When Ti substituting for In in PdIn (Pm-3m) (25% Ti) is calculated with PBEsol, the unit-cell edge length a is 3.220 Å, the average of the 8 shortest interatomic distances from the doping site is 2.789 Å and the change in cell volume per atom is -2.398 %.
When a (10-10) film of Mg3Sc3Pd2Au (about 12 Å thick (on the ordered crystal's own axes)) is calculated with PBEsol, the unit-cell edge length a is 3.850 Å, the unit cell dimension b is 7.186 Å, the ⟨dNN⟩ is 2.694 Å and the distance between the outermost atomic planes is 10.80 Å.